First-principles data

Compound; System; Theory; Remark; Mean optical dielectric constant
tetragonal P42/nmc HfO2 with Sc substituting 12.5% of the cation sites and charge-compensating vacancies on 3.12% of the O sites; epitaxially strained to the (001) plane of the polar phase at 0% biaxial strain, in its own lowest-energy orientation, single Hf28Sc4O62 SQS; LDA; "not checked against measurements; the tetragonal cell is distorted, and is tetragonal only on average"; 5.08
tetragonal P42/nmc ZrO2 with Nd substituting 6.25% of the cation sites and charge-compensating vacancies on 1.56% of the O sites; epitaxially strained to the (111) plane of the polar phase at +2% biaxial strain, in its own lowest-energy orientation, single Zr30Nd2O63 SQS; LDA; "not checked against measurements; the tetragonal cell is distorted, and is tetragonal only on average"; 5.44